Calculated properties

Sb2Te2S (space group R-3m, no. 166) | strained cells' stresses (r2SCAN+D4) | longitudinal modulus, as AMSET was given it: 53 GPa